We ran DFT (PBEsol) on the band of the Si-O stretch of OH bonded to La and Si (one mode per cell) at the reacting site after the step La-O-H* + Hf(NMe2)4 → La-O-Hf(NMe2)3* + HNMe2 (earlier: LaCp3 binds at O-H and loses Cp as CpH, then H2O replaces the grafted group's Cp with OH, releasing CpH (twice)) on α-cristobalite SiO2(101) with a single-silanol density of 4.9 nm⁻² (cell area 1.6 nm²) (remark: such values missed their lab check in r2SCAN+rVV10; another conformer than in r2SCAN+rVV10; other bonds also changed, which the equation doesn't show; the product may have lower forms) and found that its harmonic wavenumber is 861 cm-1.